ZrCaSiGeO$_{7}$ [P1] by r2SCAN+D3(BJ)-ATM (remark: doubtful: it includes the strain energy of another functional's geometry) -> enthalpy of mixing ΔH$_{mix}$ from the C2 end members CaZrSi$_{2}$O$_{7}$ and CaZrGe$_{2}$O$_{7}$ 2.324 meV per atom